Computed values

Nb₂GaC MAX phase, -0.5% strain applied along the [0001] axis by DFT-LDA -> D(E) averaged from about 0.2 eV below to about 0.2 eV above E_F 0.440 states/eV per atom
rhombohedral Y₂IrPd₃ [R3̄m, rhombohedral], P = 8 GPa by r2SCAN meta-GGA -> D(E) averaged from about 0.2 eV below to about 0.2 eV above E_F 0.699 states/eV per atom